Ta2NbPd3 (space group Pmma), (100) surface
functional: the study of adsorption in the RPA (on RPBE's orbitals and structures)
energy of CO on one atom less that at its best other site, in the RPA: 0.54 eV

C4 Cl4 N8 O8 (space group P21/c)
functional: r2SCAN+rVV10
shear modulus: 9 GPa
Young's modulus: 22 GPa

B2 NiGa (110) surface (space group Pm-3m), sites: 1
functional: the study of adsorption in the RPA (on RPBE's orbitals and r2SCAN's structures)
adsorption energy of H2O in the RPA: -0.19 eV
adsorption energy of NH3 in the RPA: -0.30 eV
adsorption energy of H2O less that of NH3 in the RPA: 0.11 eV

orthorhombic Ca2Ge
functional: r2SCAN meta-GGA
density: 3.04 g/cm³
energy above competing phases: -74 meV/atom
cohesive energy: 3.41 eV/atom

nordenskiöldine (CaSn(BO3)2), slab: large
functional: RPBE
adsorption energy of OH by RPBE: 1.53 eV

V3GeN (space group Cmcm), no spin
functional: r2SCAN meta-GGA
volume: 12 Å³/atom

Ag1 Mg1 Pd2 (space group I4/mmm), neutral vacant palladium site
functional: r2SCAN with the RPA's correction
energy of a vacancy of Pd with the RPA's correction: 1.45 eV

Zr5PdSb3 (space group P63/mcm), no spin
functional: r2SCAN meta-GGA
density: 8.07 g/cm³
cohesive energy: 5.29 eV/atom
states at Fermi level: 0.608 per eV per atom